Computed values

In4N2PAs (space group Pmm2, No. 25) | DFT (LDA) | ΔEf 0.0 eV/atom
Pd2AuSn (space group Fm-3m) | LAK | ΔEf -0.3 eV/atom
ordered CuIn0.5Ga0.5Se2 (space group I-4, No. 82) | DFT (LDA) | average volume per atom 23 Å³/atom
CsNaAuBi (space group Ama2, No. 40) | DFT-HSE06 | calculated direct band gap 0.851 eV
ordered Hg0.5Cd0.5S0.5Te0.5 (space group P3m1, No. 156) | r2SCANh | calculated band gap Eg 0.5 eV
PtSeTe (space group P-3m1, No. 164) | MGGAC | electronic density of states near the Fermi level (within about 0.2 eV) 0.331 states/eV per atom
In2B2AsP3 (space group Pm, No. 6) | DFT-r2SCAN (remark: doubtful: the gap is so narrow that the bands may be inverted) | CBM effective mass 0.47 m₀
NbTiB4 (space group P6/mmm), on the lattice of ZrTiB4 | HSEsol+SOC | calculated band gap Eg 0.0 eV
SiGe2 (space group P-3m1, No. 164) | DFT-r2SCAN | ΔEf 0.0 eV/atom
ordered In0.5Al0.5Y2Zn (space group R-3m, No. 166) | DFT-HSE06 | average volume per atom 24 Å³/atom
MgZn3S2Se2 (space group R-3m) | DFT-PBEsol | calculated band gap Eg 0.0 eV
Cs2SrCdCl6 (space group Fm-3m, No. 225) | LC-ωPBE | calculated direct band gap 11.27 eV
CaMnSi2O6 (space group R-3) | DFT-PBEsol | CBM effective mass 0.40 m₀
Cs3Rb3Cl2Br4 (space group C2) | DFT-PBEsol (remark: doubtful) | reciprocal of the direction-averaged inverse hole effective mass 1.720 m₀
MgV4InN2 (space group P-6m2, No. 187) | r2SCAN+SOC | ΔEf -0.7 eV/atom
AgPO3 (space group C2/m, No. 12), keeping the AgAsO3 lattice | DFT-r2SCAN | mean nearest-neighbor separation 1.882 Å | avg. NN distance at the P site (6 neighbors) 1.794 Å
Sr2CdAsSb (space group Cmc21, No. 36) | TASK | CBM effective mass 0.20 m₀
VAlC2 (space group P3m1, No. 156) | DFT-HSE06 (remark: doubtful: it relaxed to a cell whose proportions differ from the given one's by over 8%) | average volume per atom 11 Å³/atom
Ti2Zr4B3C (space group C2), on the lattice of Hf2Zr4B3C | DFT-PBEsol (remark: without LO-TO splitting) | highest optical phonon frequency at Γ 538 cm^-1
ordered Sc0.25Ga0.25Al0.5N (space group R3m, No. 160), (0001) biaxial strain, ε = +0.75% | SOGGA | strain energy 1.482 meV atom⁻¹ | half-trace of the in-plane stress tensor (compression negative) 2.869 GPa
ordered AgGaSe0.5S0.5Te (space group C2, No. 5) | DFT (LDA) | average volume per atom 25 Å³/atom
AgYTe2 (space group R3m) | r2SCAN+D3(BJ) | ΔEf -0.8 eV/atom
ordered HfS0.5SeTe0.5 (space group P3m1, No. 156) | DFT-r2SCAN | electronic density of states near the Fermi level (within about 0.2 eV) 0.125 states/eV per atom
YNiGe2 (space group R-3m, No. 166) | DFT-HSE06 | electronic density of states near the Fermi level (within about 0.2 eV) 0.240 states/eV per atom | average band velocity magnitude at EF 7.549 10⁵ m/s